## amorphous HfO2 with 6.7 OH per nm², tetrakis(dimethylamido)hafnium adsorbed on a full inhibitor layer of hexamethyldisilazane (bound by SiMe3(NHSiMe3) + H* → SiC3H9* + SiC3H11N; 2.5 per nm²), less one molecule per cell,, 1.19 nm² cell
ωB97M-V//r2SCAN+rVV10 results
remark: not checked against measurements; one patch of a glass that a learned potential made
energy of molecular adsorption, with negative values meaning bound: -1.14 eV